Calculated properties

At the PET-OMat-S (machine-learned potential) level, RbKPtTe2 [Imm2] shows a shear modulus (Hill average) of 9.06 GPa, a Young's modulus (Hill average) of 23.86 GPa, a Poisson's ratio (Hill average) of 0.317, a longitudinal speed of sound in a polycrystal of 2.493 km/s, a transverse speed of sound in a polycrystal of 1.291 km/s and an elastic Debye temperature of 131.4 K.
At the PET-OMat-S (machine-learned potential) level, CoNiCu2 [C2/m] shows a shear modulus (Hill average) of 58.36 GPa, a Young's modulus (Hill average) of 156.9 GPa, a highest zone-centre vibration of the computed cell of 273.9 cm⁻¹, an energy of mixing from NiCu and CoCu in the Pmma structure of 21.48 meV/atom, a Poisson's ratio (Hill average) of 0.344 and a longitudinal speed of sound in a polycrystal of 5.238 km/s.